| Formula | Method | Remark | Result |
|---|---|---|---|
| CdO(100)/In2S3(001) heterointerface | r²SCAN+rVV10 with HSE06 band edges | - | Ev(film) - Ev(substrate) -0.45 eV; Ec(film) - Ec(substrate) -1.50 eV |
| Sc2C(01-11) on a ScPdSb(110) substrate | r²SCAN+rVV10 | - | shortest distance across the interface 2.20 Å; interfacial dipole -0.85 eV |
| P21/c HfO2(10-1) on Im-3m Fe(110) | r²SCAN+rVV10 | an idealized interface; this method failed its lab check | clamped-ion inverse interface capacitance -0.5 m²/F; interface contribution to EOT (frozen ions) -0.2 Å |
| AlAs0.125P0.375Sb0.5/Zn0.875Cd0.125S0.5Te0.5 interface grown on InP(110) | HSE06 + spin-orbit coupling | this method failed a lab check: barrier for electrons | Ec(second layer) - Ec(first layer) -0.180 eV |